Simulation summary

Q: What does r2SCAN+rVV10 give for a Cl atom (bonded to 3 Cu of the surface) of reacted POCl3 (split into Cl2OP (on Cu) and Cl (on Cu)) on bare Cu(111) (coverage 1.14 per nm²) (remark: other products may be lower)?
A: The shortest bond length Cl-Cu (to the surface) is 2.35 Å, the longest bond length Cl-Cu (to the surface) is 2.37 Å and the height above the adsorbate-free surface's top heavy atom is 1.9 Å.